Computed values

formula	space group	case	theory	remark	substitutional energy [eV]
AlN (aluminum nitride)	-	O_N center, biaxial ε∥ = +2.4% on (0001), doping level 1/24	DFT (PBEsol)	-	0.07
MgAgSb (magnesium silver antimonide)	#119	S_Sb center, biaxial ε∥ = +1.2% on (001), doping level 1/8	PET-OMat-S (machine-learned potential)	doubtful	-0.02
LuSc3N4 (lutetium scandium nitride)	#166	Zr_Sc center (site 1 of 2), site fraction 1/12	DFT (PBEsol)	-	-0.51
Ge3 N8 Si3	#174	In_Si center, site fraction 1/6	PBE+D3(BJ)	doubtful: it includes the strain energy of another functional's geometry	5.52
rock-salt NaF	-	O_F center, site fraction 1/16	DFT (PBEsol)	-	4.59
Cd2InGa3O8 (cadmium indium gallium oxide)	#166	Cl_O center (next to 1 Cd and 3 Ga), site fraction 1/16	DFT (PBEsol)	-	2.32
Al2 N1 P1	#156	Zn_Al center (3-fold site), site fraction 1/18	DFT (PBE)	-	0.90
B6P5As	Cm	Si substituting for P (site 4 of 5), 1 in 15	PBEsol+D3(BJ)	doubtful: it includes the strain energy of another functional's geometry	1.63
Cu3Au-type Pt3In	-	Ga_In center, site fraction 1/8	MACE-MPA-0 (machine-learned potential)	-	-0.15
La5Sb3 (lanthanum antimonide)	#193	Pb_Sb center, site fraction 1/12	r2SCAN meta-GGA	-	1.21
Ga-Al-Bi compound GaAlBi2	#115	Sn_Ga center, site fraction 1/8	optB88-vdW	doubtful: it includes the strain energy of another functional's geometry	0.26
Au-Ga-Al compound AuGaAl	#119	In_Ga center, biaxial ε∥ = +4.5% on (001), doping level 1/8	SCAN	doubtful: it includes the strain energy of another functional's geometry	0.13
Pb2TiNbO6	P4/mmm	F substituting for O (next to 1 Nb and 1 Ti), 1 in 18	DFT (PBEsol)	doubtful	0.33
Mo4SSe3Te4	P3m1	As substituting for Te (site 4 of 4), 1 in 12	MACE-MPA-0 (machine-learned potential)	doubtful: it includes the strain energy of another functional's geometry	0.47
Mo1 Se1 Te1	#187	Cr_Mo center (next to 6 Se), site fraction 1/8	MACE-MPA-0 (machine-learned potential)	doubtful: it includes the strain energy of another functional's geometry	1.15
Ag1 C1 Cd2 Cl1	#6	Ni_Ag center, site fraction 1/6	r2SCAN+rVV10	doubtful: it includes the strain energy of another functional's geometry	0.06